Simulation summary

crystal	symmetry	method	result
FeSn2	I4/mcm	DFT-r2SCAN	absolute value of the spin moment μS at the Fe site (SOC included) 2.50 μB
TaCeBa2O6	C2/m	r2SCAN+U	absolute value of the spin moment μS at the Ce site (SOC included) 0.92 μB; net spin moment with SOC 0.99 μB per formula unit
MoWO4	Cmmm	r2SCAN+U	absolute value of the spin moment μS at the W site (SOC included) 0.54 μB; absolute value of the spin moment μS at the Mo site (SOC included) 1.74 μB; net spin moment with SOC 3.98 μB per formula unit
Heusler MnPd2Sb	Fm-3m	DFT-r2SCAN	absolute value of the spin moment μS at the Mn site (SOC included) 4.26 μB; net spin moment with SOC 4.48 μB per formula unit
VCr3AlTe8	R3m	r2SCAN+rVV10	absolute value of the spin moment μS at the Cr site (SOC included) 3.09 μB; absolute value of the spin moment μS at the V site (SOC included) 2.01 μB; absolute value of the spin moment μS at the Te site (SOC included) 0.17 μB; net spin moment with SOC 10.19 μB per formula unit
Tl2U3MoO12	C2/m	r2SCAN+U	absolute value of the spin moment μS at the Mo site (SOC included) 1.04 μB; net spin moment with SOC 1.98 μB per formula unit
WO2	Fm-3m	r2SCAN+U	absolute value of the spin moment μS at the W site (SOC included) 1.12 μB; net spin moment with SOC 1.98 μB per formula unit
NpBa3F10	Cmcm	DFT-r2SCAN	absolute value of the spin moment μS at the Np site (SOC included) 2.45 μB; net spin moment with SOC 2.87 μB per formula unit